DFT results

[r2SCAN with HSE06's shift] amorphous GeO₂-Ta₂O₅-PbO-La₂O₃ (17.2 mol% PbO, 16.6 mol% Ta₂O₅ and 6.1 mol% La₂O₃, balance GeO₂) (remark: a learned potential made the glass): computed optical band gap (Tauc) = 4.56 eV, refractive index n at λ = 633 nm = 1.929
[r2SCAN with HSE06's shift] amorphous Al₂O₃-CaO (49.3 mol% Al₂O₃, balance CaO) (remark: a learned potential made the glass): computed optical band gap (Tauc) = 5.48 eV, refractive index n at λ = 633 nm = 1.678
[r2SCAN with HSE06's shift] amorphous Hf₀.₆₃Ba₀.₃₇O₀.₈N₀.₅₅ (remark: a learned potential made the glass): computed optical band gap (Tauc) = 3.28 eV, refractive index n at λ = 633 nm = 2.207
[r2SCAN] amorphous Zn₀.₇₂Sn₀.₂₈O₁.₂₈ (remark: a learned potential made the glass): dielectric constant κ (static) = 14.2
[HSE06] amorphous Se₃₄.₈Ge₂₆Te₂₂.₂Si₁₇ (remark: a learned potential made the glass): computed energy gap excluding band tails = 1.90 eV
[r2SCAN] amorphous HfO₂/Ta₂O₅-doped TiO₂ (13.5 mol% HfO₂ and 3.6 mol% Ta₂O₅) (remark: a learned potential made the glass): dielectric constant κ (static) = 29.2
[r2SCAN] Fe₆₆B₂₆Ga₈ glass (remark: a learned potential made the glass): gravimetric density = 7.262 g/cm³, mean coordination number = 11.9, bond length averaged over all bonds = 2.442 Å, ΔEf = -0.00982 eV atom⁻¹
[r2SCAN] amorphous SrO-TiO₂-Ta₂O₅ (45.6 mol% TiO₂ and 3.6 mol% Ta₂O₅, balance SrO) (remark: a learned potential made the glass): dielectric constant κ (static) = 16.3
[r2SCAN] amorphous Ta65Sc35 oxide (remark: a learned potential made the glass): dielectric constant κ (static) = 20.0
[r2SCAN with HSE06's shift] amorphous Y₂O₃-ZrO₂-Lu₂O₃-TiO₂ (37.2 mol% Y₂O₃, 11.7 mol% TiO₂ and 8.8 mol% Lu₂O₃, balance ZrO₂) (remark: a learned potential made the glass): computed optical band gap (Tauc) = 4.66 eV, refractive index n at λ = 633 nm = 2.063
[r2SCAN+rVV10] amorphous In₂O₃-SiO₂-SnO₂ (32.7 mol% SiO₂ and 31.3 mol% SnO₂, balance In₂O₃) (remark: a learned potential made the glass): gravimetric density = 5.715 g/cm³, Young's modulus of elasticity = 95.8 GPa, avg. CN of cations = 5.26, bond length averaged over all bonds = 2.033 Å, ΔEf = -2.07 eV atom⁻¹
[r2SCAN+rVV10] amorphous Si₀.₂Te₀.₈ (remark: a learned potential made the glass): gravimetric density = 4.913 g/cm³, Young's modulus of elasticity = 17.7 GPa, mean coordination number = 2.50, bond length averaged over all bonds = 2.640 Å, ΔEf = 0.0547 eV atom⁻¹